Simulation summary

With AM05, we obtain for Te-site Bi in cesium tellurite (P3) (site fraction 1/6) a computed widest gap near the Fermi level of 3.180 eV and a computed gap between filled and empty levels of 0.437 eV.